Computed values

r2SCAN meta-GGA run on Ti5Si3 contact to Si(110), with Sr segregated at the interface finished: interface energy = 0.65 J/m²
r²SCAN+rVV10 with HSE06 band edges run on Ag(111) on a TiO2-terminated BaTiO3(001) substrate finished: electron Schottky barrier = 0.10 eV
r²SCAN+rVV10 run on film of F-43m CdS(110) on I-42d CuInSe2(110) (remark: this method missed its lab check) finished: CBO (CdS − CuInSe2) = 0.15 eV [measured: the interface of CdS with CuInSe2 (chalcopyrite): conduction band offset 0.7 eV (in size, single crystal, (011) face, 298 K, CdS deposited at room temperature, non-reactive interface, photoelectron spectroscopy)]
r2SCAN meta-GGA run on amorphous ZrO2 with a Co3Mo overlayer (remark: a learned potential made the glass; this method failed a lab check: effective work function on HfO₂) finished: effective gate work function φ_m,eff = 4.293 eV
r²SCAN+rVV10 run on R-3m GeSb2Te4(0001)/F-43m ZnTe(111)B interface finished: work of interfacial separation = 0.38 J/m², minimum interfacial distance = 2.69 Å, interface dipole Δ = -1.28 eV
r2SCAN meta-GGA run on CoPt3 contact to 3C-SiC(001) finished: interface energy = 0.51 J/m²
r²SCAN+rVV10 with HSE06 band edges run on Pmmn TaNi3(001)/R-3c Ga2O3(0001) (remark: this method failed a lab check: a barrier's change between two metals on one substrate) finished: electron Schottky barrier = 1.55 eV, hole Schottky barrier = 3.08 eV
r²SCAN+rVV10 run on P2/c NiWO4(120)/R-3c ScBO3(10-11) interface finished: work of interfacial separation = 0.96 J/m², minimum interfacial distance = 2.04 Å, interface dipole Δ = 1.11 eV